Simulation summary

Calculations on antipolar orthorhombic (Pbca) Hf0.5Zr0.5O2 with Ge on 6.25% of the cation sites (clamped to the polar phase's (111) plane at -1% biaxial strain, in its own lowest orientation, one quasi-random Hf15Zr15Ge2O64 cell) with r2SCAN+rVV10 (remark: not checked against measurements) yield a shortest lattice parameter of the pseudocubic cell of 4.995 Å, an intermediate axis length of the pseudocubic unit cell of 5.034 Å and a longest edge of the pseudocubic cell of 5.219 Å.
With HSE06-D3//r2SCAN+rVV10, we obtain for atomic O adsorbed on fluorinated MgO(111), with 13.1 bridging F per nm² (coverage 1.09 per nm²) (remark: not checked against measurements; a bond of the surface opens) an adsorbate binding energy Eb (more negative = stronger binding) of -0.31 eV and an adsorption energy relative to ½ O₂ of 2.41 eV.
Calculations on Mg on In's site in bixbyite In2O3 (Ia-3) (C2-symmetric In site, charge -1, no free-carrier scattering, 1e20 defects/cm³, 300 K, relaxation-time approximation) with HSE06 (partly with r2SCAN force constants) + T-matrix and Boltzmann transport (remark: the same calculation in r2SCAN missed its lab check on dopants that give free carriers; the defect's scattering is probably a little low) yield a frequency at which the cumulative κL reaches 50% of its total of 1.5 THz and a MFP below which phonons contribute 50% of the lattice thermal conductivity of 120 nm.
With PBEsol (partly with r2SCAN force constants) + T-matrix and Boltzmann transport, we obtain for Mg on Al's site in zinc-blende AlAs (F-43m) (charge -1, no free-carrier scattering, 1e20 defects/cm³) (remark: the same calculation in r2SCAN missed its lab check on dopants that give free carriers) an average phonon-defect relaxation rate 1/τ at 0.5 THz, mass mismatch only of 2.5e-05 ns⁻¹, an average phonon-defect relaxation rate 1/τ at 1 THz, mass mismatch only of 0.00047 ns⁻¹, an average phonon-defect relaxation rate 1/τ at 1.5 THz, mass mismatch only of 0.0031 ns⁻¹, an average phonon-defect relaxation rate 1/τ at 2 THz, mass mismatch only of 0.018 ns⁻¹, an average phonon-defect relaxation rate 1/τ at 3 THz, mass mismatch only of 0.13 ns⁻¹ and an average phonon-defect relaxation rate 1/τ at 4 THz, mass mismatch only of 0.12 ns⁻¹.
Calculations on the band of the antisymmetric Si-H stretch of SiH3 bonded to Ge (2 modes per cell) at the reacting site after the step Si2H6(g) → SiH3* + SiH3* (at two bonded surface atoms (bare Ge and bare Ge)) on otherwise H-terminated Si(110) (1.3 nm² cell) with r2SCAN+rVV10 (remark: the product may have lower forms) yield a ⟨d⟩ of the stretching bonds of 1.486 Å and a bond-parallel Cartesian force constant k∥ between the two bonded atoms of 16.5 eV/Å².
With PBEsol + defect scattering theory, we obtain for B_Si in WSi₂ (I4/mmm) (remark: not checked against measurements; only the initial slope, as a whole at.% may add far less; may not be converged with the cell's size) a Δρ0,avg/c in the dilute limit of 7.13 μΩ cm per at.%.
Calculations on the reaction Rh(acac)(cod)* + O* → Rh(cyclo[CH2CH2CHCHCH2CHCHCH])(acac)* + OH* on Rh(211) (acac: acetylacetonate, cod: 1,5-cyclooctadiene) with RPBE//rev-vdW-DF2 (remark: further bonds break past the saddle) yield an activation energy relative to the separately adsorbed reactants of 1.54 eV.
With HSE06 + Boltzmann transport with a constant relaxation time, we obtain for Cu₃AsS₄ (P4̄3m) (r2SCAN structure) (remark: the same calculation in r2SCAN missed its lab check on Hall coefficients for a constant mean free path; the mean Hall coefficient's sign depends on the scattering that is assumed) an initial slope dρ_H/dB of the ordinary Hall resistivity at 295 K (negative if electron-like) of -55.1 ×10⁻¹⁰ m³/C.
With rev-vdW-DF2, we obtain for a bilayer of MoSSe (Se-Mo-S from the bottom) on WSe2 midway between AbA BcB and AbA CaC stacking (sites lettered from the bottom, anions in capitals, strained to a common lattice) (remark: not checked against measurements; sensitive to the choice of valence shells) a total energy minus that of the AbA BcB stacking sequence of 16.03 meV per unit cell and a van der Waals gap (distance between facing atomic planes) of 3.312 Å.
Calculations on an O atom (of a hydroxyl; neighbours Zn at 1.97 Å (which has 4 O), In at 2.15 Å (5 O); H at 0.970 Å; 0.97 Å from the defect) at interstitial H (charge +1; as a hydroxyl; nearest metals Zn at 2.5 Å, In at 2.5 Å, Zn at 2.8 Å, In at 2.8 Å and Zn at 2.8 Å) in amorphous mixed oxide of indium, gallium and zinc in the atomic proportions 1:3:6 with r2SCAN (remark: such values missed their lab check; a learned potential made the glass; the sign means little, as η is near 1) yield a ¹⁷O quadrupolar coupling constant C_Q of -7.19 MHz and a quadrupolar asymmetry parameter ηQ of 0.88.
Calculations on the •Ga≡N3 defect near the Al₂O₃/Al₀.₂₅Ga₀.₇₅N(0001) interface (0.9 Å into the Al0.25Ga0.75N from interface 1, the Ga face, (0001), of Al0.25Ga0.75N against Al2O3, total charge 0, reaction: Ga-H + HF → Ga-F + H2) with RPBE (remark: one path at one site in one model; an end point may not be fully relaxed; not checked against measurements) yield a forward activation energy of 0.26 eV.
Calculations on the gas-phase protolysis ScCl3 + HN(CH3)2 → Sc(N(CH3)2)Cl2 + HCl with collision-limit rate theory on CCSD(T)//ωB97X-D3(BJ) (remark: the same calculation in ωB97M-V missed its lab check on rates; no saddle was found, and the real rate may be far lower; the pair may be trapped as a complex) yield a decadic logarithm of an upper limit on the reaction rate constant in cm³ per molecule per second at 100 °C in the high-pressure limit of -21.0, a decadic logarithm of an upper limit on the reaction rate constant in cm³ per molecule per second at 200 °C in the high-pressure limit of -18.7, a decadic logarithm of an upper limit on the reaction rate constant in cm³ per molecule per second at 300 °C in the high-pressure limit of -17.2 and a decadic logarithm of an upper limit on the reaction rate constant in cm³ per molecule per second at 400 °C in the high-pressure limit of -16.1.
Calculations on Te adatom on free-standing monolayer 2H-WS₂ with rev-vdW-DF2 (remark: such values missed their lab check) yield an E(+/0) - E_VBM of -0.25 eV, an E_CBM - E(+/0) of 2.11 eV, a position of the +1/0 defect transition level relative to E_vac of -6.18 eV, an E(0/−) - E_VBM of 2.11 eV, an E_CBM - E(0/−) of -0.25 eV and a position of the 0/-1 defect transition level relative to E_vac of -3.82 eV.
Calculations on Gd_Hf in tetragonal HfO₂ (in the growth that favours it most, with chemical potentials relative to the elements of -8.06 eV for Gd and -9.07 eV for Hf) with r2SCAN with HSE06 band edges (remark: the guest's 4f shell is frozen; not checked against measurements) yield a formation energy at the VBM for charge state -1 of 2.86 eV and a defect formation energy E^f for a mid-gap Fermi level of -0.32 eV.
Calculations on an O atom (neighbours Zn at 2.00 Å (which has 4 O), In at 2.12 Å (4 O), In at 2.16 Å (5 O), In at 2.32 Å (5 O); 3.01 Å from the defect) at an O vacancy (charge +1; the missing O was bonded to 3 In and 1 Zn; nearest metals In at 2.2 Å, In at 2.3 Å, Zn at 2.6 Å, In at 2.6 Å and Ga at 3.3 Å) in amorphous In-Ga-Zn oxide (In:Ga:Zn = 4:1:1) with HSE06 on r2SCAN geometries (remark: not checked against measurements; a learned potential made the glass; it may ionize in a larger cell; this form is never the stable one in HSE06) yield an isotropic ¹⁷O hyperfine constant a_iso of -125 MHz, a ¹⁷O hyperfine principal value (smallest in magnitude) of -114 MHz, a principal ¹⁷O HFCC (middle in magnitude) of -115 MHz and a largest-magnitude principal value of the ¹⁷O hyperfine tensor of -147 MHz.
Calculations on the conversion of CH₃C(O)OOH and Si₂H₆ to CH₃COOH and SiH₂(OH)(SiH₃) in an aqueous medium (undissociated molecules at 1 mol/L in pure water, no explicit solvent) with LC-ωPBE-D3(BJ)/SMD//B3LYP-D4 (remark: checked against only a few measurements) yield a Gibbs free energy of reaction at 25 °C of -411.0 kJ/mol.